First-principles data

Task: estimate the HSE06-D3(BJ)//r2SCAN+rVV10 result for the reaction Mg-O-H* + Sn(NMe2)4 → Mg-O-Sn(NMe2)3* + HNMe2 (next cycle's ligand exchange; following O-H* + MgCp2 → O-Mg(C5H5)* + CpH and then O-Mg(C5H5)* + H2O → O-Mg(OH)* + CpH; the grafted Mg is bonded to two O and one OH of the surface) on α-cristobalite SiO2(101) slab with 4.9 single Si–OH groups per square nanometer of surface (1.63 nm² cell) (remark: not checked against measurements; includes a rearrangement of the surface; the reference surface relaxed to a lower form; the starting fragment isn't quite the equation's).
Answer: adsorption energy prior to reaction (negative values indicate binding) -2.03 eV